When the reaction Ti(CH3NCH2)* → Ti* + CH3NCH2* on N/Ti-terminated TiN(100) is calculated with harmonic transition-state theory on optB88-vdW//rev-vdW-DF2 (remark: the same calculation in rev-vdW-DF2 missed its lab check on barriers), the 200 °C forward rate constant, log10(k/s⁻¹) is -7.1, the 300 °C forward rate constant, log10(k/s⁻¹) is -3.6, the 400 °C forward rate constant, log10(k/s⁻¹) is -1.2 and the log₁₀(k_−1/s⁻¹), reverse step, per site with θ = 1 for each reacting adsorbate, T = 300 °C is 9.6.

When polar orthorhombic (Pca21) HfO2 with La on 12.5% of the cation sites and compensating vacancies on 3.12% of the O sites ((111) film at 0% biaxial strain, one quasi-random Hf28La4O62 cell, single domain, axis 1 the long one and 3 along the polarization as counted from fluorite) is calculated with r2SCAN+rVV10 (remark: not checked against measurements), the piezoelectric tensor component e33 is -0.32 C/m2, the piezoelectric tensor component e31 is -0.78 C/m2, the piezoelectric tensor component e32 is -1.01 C/m2, the piezoelectric tensor component e15 is 0.00 C/m2 and the piezoelectric tensor component e24 is 0.59 C/m2.

When the dissociation of adsorbed Al(CH3)F2 into adsorbed AlF2 and CH3 on the Al-terminated Al3Ta(110) surface is calculated with RPBE//rev-vdW-DF2 (remark: this method puts whole depositions too far uphill), the reaction energy relative to isolated adsorbed species, without coadsorbate interactions is 0.75 eV.

We ran HSE06 on r2SCAN geometries on an O atom (bonded to 1 In and 2 Zn; 3.67 Å from the defect) at interstitial H (charge +1; as a hydroxyl; nearest metals Ga at 2.4 Å, Ga at 2.4 Å, In at 2.9 Å, In at 3.1 Å and Ga at 3.1 Å) in In-Ga-Zn oxide (amorphous, 2:2:1 metal atomic ratio) (remark: such values missed their lab check; a learned potential made the glass) and found that its nuclear quadrupole coupling constant C_Q of ¹⁷O is 5.57 MHz.

When the initial uptake of (cyclopentadienyl)trimethoxohafnium after the inhibitor bis(dimethylamino)dimethylsilane (100 Pa; a layer with a one-molecule gap in each cell wherever it stays) on pair of bare Cu(111) and, as its reference, amorphous SiO2 with 4.1 OH/nm² (at 10 Pa precursor) is calculated with transition-state theory on optB88-vdW//r2SCAN+rVV10 (no better than guessing on published processes) (remark: r2SCAN+rVV10 missed its lab check on sticking probabilities; first steps on ideal surfaces, not a film's selectivity; one patch of a glass that a learned potential made; the limits are for a further step that takes 1 s or no time; the slab has a lower form; this approach missed its lab check on selectivity; uptake on SiO2 is rough), the lower estimate of log10 of the relative uptake rate, Cu(111) vs. SiO2, at T = 150 °C is -5.9, the lower estimate of log10 of the relative uptake rate, Cu(111) vs. SiO2, at T = 250 °C is -7.3, the lower estimate of log10 of the relative uptake rate, Cu(111) vs. SiO2, at T = 350 °C is -7.9, the upper bound on log10 of the uptake-rate ratio, Cu(111) to SiO2, at 150 °C is -4.3, the upper bound on log10 of the uptake-rate ratio, Cu(111) to SiO2, at 250 °C is -3.7 and the upper bound on log10 of the uptake-rate ratio, Cu(111) to SiO2, at 350 °C is -2.9.

We ran HSE06//r2SCAN+rVV10 on the reaction O(surface) + 1/2 S2(g) → S(surface) + 1/2 O2(g) on S-substituted monoclinic HfO2(-111) (3.1 O/nm² replaced, initially bare surface) (1.31 nm² slab cell) (remark: not checked against measurements) and found that its coverage-averaged reaction energy, 0 → this coverage is 1.48 eV.

When the gas-phase dissociative electron attachment e⁻ + MoMeCl → MoCl + CH3⁻ is calculated with r2SCAN-D4//ωB97X-D3(BJ) (remark: not checked against measurements), the thermochemical onset at 0 K is 2.35 eV.

When a free-standing (100) film of 6 cation layers cut from β (C2/m) Ga2O3 (indexed on a 12.2 × 3.0 × 5.8 Å cell, 2×1 cell, with 2 HCl taken up on each face per 35 Å² cell) is calculated with r2SCAN+rVV10 (remark: not checked against measurements), the cation layer 1 effective coordination number (layers numbered from the surface, mean of top and bottom) is 4.7, the cation layer 2 effective coordination number (layers numbered from the surface, mean of top and bottom) is 4.9 and the cation layer 3 effective coordination number (layers numbered from the surface, mean of top and bottom) is 4.9.

When an Au(100) substrate with a pseudomorphic Pd coating is calculated with r2SCAN+rVV10, the lattice mismatch strain with respect to the film's own fcc (100) (positive for a film in tension) is 5.4 %.

We ran DFT (r2SCAN) on the stacking fault on (1 1 0) with displacement vector 1/4[1 -1 1] in C11b MoSi2 and found that its largest void radius, taken to atomic centers with no atomic radius subtracted is 1.74 Å.

When B on In's site in bixbyite In2O3 (Ia-3) (C2-symmetric In site, neutral, B relaxed off the site, like an interstitial beside a vacancy) is calculated with hybrid DFT (HSE06), the distance r(B–O) to the nearest O (counting atoms neighbouring B or its initial position) is 1.39 Å, the stretching constant k(B–O) for the nearest O among atoms neighboring B or its starting site is 20.4 eV/Å², the interatomic distance from B to each of its 2nd to 3rd nearest O among the neighbours of B and of its original site is 1.41 Å, the spring constant for stretching between boron and each of the 2nd through 3rd closest oxygen atoms adjacent to it or to its initial position is 17.6 eV/Å², the B–O distance (4th nearest O among the neighbors of B and of its original site) is 3.09 Å and the B–O stretching force constant for the 4th nearest O among the neighbors of B and of its initial site is -0.7 eV/Å².

We ran ωB97M-V//ωB97X-D3(BJ) on the gas-phase dissociative electron attachment e⁻ + Si(OH)4 → Si(OH)3⁻ + OH (remark: not checked against measurements) and found that its thermochemical onset at 0 K is 4.46 eV.

We ran DFT (PBEsol) on a 6-atom Ru cluster on Ir(111) (unreacted with the surface) (remark: the same calculation in r2SCAN+rVV10 missed its lab check; its magnetic state differs between methods) and found that its energy of the heaped or upright form less the flat-lying form is 1.21 eV.

When wurtzite AlN with Zn on 8.33% of the cation sites and Si on 8.33% of the cation sites ((0001) film at +3% biaxial strain, one quasi-random Al40Zn4Si4N48 cell, lowest unconstrained path found for polarization reversal in 48 formula units) is calculated with DFT (r2SCAN) (remark: not checked against measurements), the ferroelectric switching barrier is 75.7 meV per formula unit.

When (111) cleavage with P replacing Cu atoms at the fracture plane in copper (Cu) (Fm-3m, #225) (4.52 P atoms/nm² (1 per 4 primitive surface cells), charge-neutral supercell, cleaved between atomic layers 2.06 Å apart) is calculated with r2SCAN+rVV10 on r2SCAN geometries (remark: not checked against measurements), the relaxed work of separation W_sep (both surfaces combined) is 3.03 J/m².

When carbon displaced off-center from the aluminum lattice site in AlPt (P2_13, #198) is calculated with DFT (r2SCAN) (remark: not checked against measurements), the defect formation energy relative to the lowest-energy C site at the Pt-rich limit where a native defect becomes spontaneous is 0.00 eV, the defect formation energy relative to the lowest-energy C site at the Al-rich limit where a native defect becomes spontaneous is 2.02 eV and the E_f − E_f,min for C sites at mid-range chemical potentials is 0.65 eV.

When the etch step (*Ge)2GeCl2 + HCl(g) → (*Ge)GeCl3 + *GeH (HCl breaking the Ge-Ge back bond; once the site has reacted with 1 HCl) on (2×1) Ge(100) with Cl on every dimer atom, one each (1.28 nm² slab cell) is calculated with r2SCAN+rVV10 (remark: includes the strain of a crowded layer), the Ge-Cl separation at the saddle point (bond formed in the reaction) is 2.51 Å, the Ge-H separation at the saddle point (bond formed in the reaction) is 2.07 Å, the chlorine-hydrogen distance in the transition-state geometry, for the bond that breaks is 1.37 Å, the Ge-Ge interatomic distance at the saddle point, a bond the reaction breaks is 3.35 Å and the ν_imag of the transition state (lower bound) is 233 cm^-1.

We ran B2GP-PLYP-D3(BJ)//ωB97X-D3(BJ) on the gas-phase ion-pair formation e⁻ + AsCl2(NEtMe) → AsCl(NEtMe)⁺ + Cl⁻ + e⁻ (remark: not checked against measurements) and found that its thermochemical onset at 0 K is 6.41 eV.

When a wurtzite ZnO(0001) capacitor with short-circuited Pd(111) electrodes (8-cation-layer film, fcc Pd electrodes strained to the film's lattice, monodomain, sharp interfaces) is calculated with PBEsol in Quantum ESPRESSO on r2SCAN+rVV10 geometries (remark: not checked against measurements; sensitive to spin; a band edge is near the Fermi level in r2SCAN+rVV10, so carriers may spill into the film), the E_z in the film (+z along the out-of-plane polarization) is 0.9 MV/cm.

We ran PBE0-D3(BJ)//ωB97X-D3(BJ) on the gas-phase ion-pair formation e⁻ + MgCp(NCO) → Mg(NCO)⁺ + Cp⁻ + e⁻ (remark: not checked against measurements) and found that its thermochemical onset at 0 K is 9.64 eV.

We ran transition-state theory on PBE0-D3(BJ) on the gas-phase reaction Te(iPr)2 + H2O → Te(iPr)(OH) + C3H8 (remark: not checked against measurements; the barrier from the reactants' complex may be much higher) and found that its decadic logarithm of the rate per molecule (s⁻¹) at T = 200 °C with 100 Pa of the co-reactant is -22.9, its decadic logarithm of the rate per molecule (s⁻¹) at T = 300 °C with 100 Pa of the co-reactant is -18.4 and its decadic logarithm of the rate per molecule (s⁻¹) at T = 400 °C with 100 Pa of the co-reactant is -15.3.

We ran r2SCAN + SOC on AlCuY (P-62m, #189) (structure optimized with r2SCAN) and found that its areal ballistic conductance for transport normal to the (0001) plane is 0.530 ×10¹⁵ S/m², its areal ballistic conductance for transport normal to the (10-10) plane is 0.448 ×10¹⁵ S/m², its areal ballistic conductance for transport normal to the (11-20) plane is 0.449 ×10¹⁵ S/m² and its areal ballistic conductance for transport normal to the (10-11) plane is 0.564 ×10¹⁵ S/m².

We ran r2SCAN+rVV10 on bis(tert-butylimido)bis(dimethylamido)molybdenum adsorbed on methylated a-SiO2 slab modeling SiOCH, bearing 2.8 Si-CH3 groups and 1.4 OH groups per nm² (in-plane cell area 1.45 nm²) (remark: one patch of a glass that a learned potential made; the slab may have a lower form) and found that its change in the cell's dipole moment on adsorption (positive if its positive end points outward) is 0.42 e Å, its zero-point energy (ZPE) contribution to the adsorption energy is 0.06 eV and its ΔS_ads^harm at 250 °C, 1 bar is -235 J/(mol K).

We ran r2SCAN+rVV10 on one Mo atom on free-standing monolayer h-BN with a single B vacancy, at 4% biaxial tension (where it lands) and found that its q_Bader(Mo) is 1.45 e, its Hirshfeld atomic spin moment, Mo is 2.55 μ_B, its total spin magnetic moment is 3 μ_B and its shortest Mo–N interatomic distance is 1.95 Å.